Calculated properties

We ran MACE-MPA-0 (machine-learned potential) on BaCaAg (Cmcm) and found that its Debye temperature from elastic constants is 151.8 K.
When LaGaTe2 (lanthanum gallium telluride) (Pmn21) is calculated with MACE-MPA-0 (machine-learned potential), the Debye temperature from elastic constants is 201.3 K.
We ran DFT-PBEsol on AlGaTe2 (aluminum gallium telluride) (P4/mmm) (superlattice with a 1 + 1 repeat) and found that its Debye temperature from elastic constants is 237.8 K.
We ran SevenNet-0 (machine-learned potential) on the Pt-Cd compound Pt5Cd (Cmmm) and found that its Debye temperature from elastic constants is 182.6 K.
When Al3Ga3N3P2As (P1) (superlattice with a 2 + 2 repeat) is calculated with SevenNet-0 (machine-learned potential), the Debye temperature from elastic constants is 368.5 K.
We ran PET-MAD-S 1.6 (machine-learned potential) on Mo2BC2 (Imm2) and found that its Debye temperature from elastic constants is 628.9 K.
We ran PET-OMat-S (machine-learned potential) on FeCoPt2 (Pmm2) and found that its Debye temperature from elastic constants is 357.2 K.
When Pb2CdSe3 (Immm) is calculated with DFT-PBEsol, the Debye temperature from elastic constants is 198.4 K.
We ran PET-OMat-S (machine-learned potential) on the Ir-Cd-Sn compound IrCd2Sn2 (Aea2) (superlattice with a 1 + 1 repeat) and found that its Debye temperature from elastic constants is 115.8 K.
We ran DFT-r2SCAN on Zr2CN (Pmmm) (superlattice with a 3 + 3 repeat) and found that its Debye temperature from elastic constants is 722.7 K.
We ran PET-OMat-S+D3(BJ) (machine-learned potential) on CuAgP2N4 (I-4) (1 + 1 superlattice) and found that its Debye temperature from elastic constants is 556.7 K.
We ran PET-OMat-S (machine-learned potential) on WB4 (tungsten boride) (Immm) and found that its Debye temperature from elastic constants is 761.2 K.
When Sc2Ag2Cu2InGa (P-4m2) (superlattice with a 1 + 1 repeat) is calculated with HSE12, the Debye temperature from elastic constants is 282.6 K.
We ran PET-OMat-S (machine-learned potential) on BaSrFeRuO6 (F-43m) (superlattice with a 1 + 1 repeat) (remark: not the ground state) and found that its Debye temperature from elastic constants is 510.5 K.
When FeCo2Ir2ZnGa2 (P4mm) (1 + 1 superlattice) is calculated with DFT-PBEsol, the Debye temperature from elastic constants is 403.8 K.
When CuNiO2 (copper nickel oxide) (Pmmm) (superlattice with a 3 + 3 repeat) is calculated with DFT-r2SCAN, the Debye temperature from elastic constants is 374.4 K.
We ran SevenNet-l3i5 (machine-learned potential) on SrIrRhB2 (strontium iridium rhodium boride) (F222) (superlattice with a 1 + 1 repeat) and found that its Debye temperature from elastic constants is 270.6 K.
We ran MACE-MPA-0 (machine-learned potential) on the Li-Mg-Ir-Sn compound LiMgIr4Sn4 (Pmm2) (superlattice with a 1 + 1 repeat) and found that its Debye temperature from elastic constants is 244.2 K.
When Nb2SeS (Pmm2) (1 + 1 superlattice) is calculated with SOGGA, the Debye temperature from elastic constants is 472.1 K.
When WBC (P2/c) (superlattice with a 2 + 2 repeat) is calculated with DFT-PBEsol, the Debye temperature from elastic constants is 662.1 K.
When the Fe-Co-Pt compound Fe3CoPt2 (P2/m) is calculated with EAM (force field), the Debye temperature from elastic constants is 263.8 K.
We ran PET-MAD-S 1.6 (machine-learned potential) on NbMoAs2 (niobium molybdenum arsenide) (Imm2) (superlattice with a 1 + 1 repeat) and found that its Debye temperature from elastic constants is 437.1 K.
We ran PET-MAD-S 1.6 (machine-learned potential) on the Pd-Au-Sn compound PdAuSn8 (C222) (superlattice with a 1 + 1 repeat) and found that its Debye temperature from elastic constants is 172.5 K.
We ran PET-MAD-S 1.6 (machine-learned potential) on the Mo-Al-Pt compound Mo6AlPt (Pm-3) (superlattice with a 1 + 1 repeat) and found that its Debye temperature from elastic constants is 464.3 K.